DFT results

Crystal, System, Method, Remark, Result
amorphous In-Zn oxide (In:Zn = 1:2), "O atom (bonded to 2 In and 2 Zn; 3.36 Å from the defect) (the lower in coupling of 2 such) at an O vacancy (charge +2; the missing O was bonded to 2 In and 2 Zn; nearest metals Zn at 2.3 Å, Zn at 2.3 Å, In at 2.7 Å, In at 3.0 Å and Zn at 3.0 Å)", LAK on r²SCAN geometries, "such values missed their lab check; a learned potential made the glass; the sign means little, as η is near 1", nuclear quadrupole coupling constant C_Q of ¹⁷O 1.01 MHz
baddeleyite-type HfO₂, "H-vacancy pair (Hᵢ–V(O)), O site, CN = 3 (Hf), d_avg = 2.08 Å, M = 0 μB (q = +1), 1 μB (q = 0)", r2SCAN meta-GGA, one charge is never the lowest (negative U); such values missed their lab check, "reorganization energy in charge state +1, from the optimized geometry of charge state 0 0.86 eV; electron–phonon coupling strength (Huang–Rhys factor) in charge state +1, from the geometry of charge state 0 22; accepting-mode phonon energy ħΩ for charge state +1, along the +1/0 configuration coordinate 31 meV; accepting-mode phonon energy ħΩ for charge state 0, along the +1/0 configuration coordinate 27 meV"
α-cristobalite SiO₂(101) terminated by 4.9 non-geminal single silanol groups per nm², "reaction O-Co(C5H5)* + H2O2 → O-Co(OOH)* + CpH (co-reactant's ligand exchange; following O-H* + CoCp2 → O-Co(C5H5)* + CpH; the grafted Co is bonded to one O and one OH of the surface), 1.63 nm² simulation cell", rev-vdW-DF2//r²SCAN+rVV10, not checked against measurements; the reference surface isn't in its lowest form; the reference surface relaxed to a lower form; the surface rearranged as it relaxed, "adsorption energy before reaction (negative if bound) -1.45 eV; E_rxn (separated products vs. separated reactants) 0.32 eV; ΔE_rxn from the separated reactants to the adsorbed products, prior to desorption -0.72 eV; product desorption energy 1.04 eV"
Si(110) with adsorbed H covering the rest of the surface, "band of the antisymmetric Ge-H stretch of GeH3 bonded to Ge (one mode per cell) at the reacting site after the step Ge2H6(g) → GeH3* + GeH3* (at two bonded surface atoms (bare Si and bare Ge)), slab model with a cell area of 1.3 nm²", r²SCAN+rVV10, the product may have lower forms, wave number (harmonic) 2132 cm⁻¹; anharmonic wavenumber estimated from a Morse potential 2054 cm⁻¹; harmonic vibrational frequency upon H-to-D isotopic substitution 1520 cm⁻¹